Computed values

We ran r2SCAN ΔSCF on r2SCAN+rVV10 geometries on a surface Hf atom (bonded to 4 O and 2 F, and to C of the adsorbate; 1.1 Å below the adsorbate-free surface's top heavy atom) beside intact adsorbed SiMe3(NHSiMe3) on fluorinated monoclinic HfO2(001), with 7.6 bridging F per nm² (coverage 0.95 per nm²) (remark: its lab check passed, but had no case like this; one of several forms of this termination; the surface is metastable, as it has a lower form; less sure, as electrons probably drifted into a level that the hole pulls down; less sure for a transition metal in a compound) and found that its Hf 4f7/2 chemical shift referenced to the substrate's own Hf 4f7/2 line is 0.13 eV and its final-state term of ΔE$_{B}$(Hf 4f7/2) relative to the substrate peak is 0.18 eV.